Computed values

Crystal; System; Method; Remark; Shortest bond from adsorbate Co to surface Ru [Å]; Shortest bond from adsorbate C to surface Ru [Å]; Shortest bond from adsorbate O to surface Ru [Å]; Shortest bond from adsorbate H to surface Ru [Å]; Largest change in Co-C bond length on adsorption [Å]; Largest change in Co-Co bond length on adsorption [Å]
dicobalt hexacarbonyl tert-butylacetylene adsorbed on bare Ru(0001); 0.63 intact molecules per nm²; r2SCAN+rVV10; partly dissociated, with a bond stretched by over 18%; 2.58; 2.07; 2.15; 1.86; 0.673; 0.188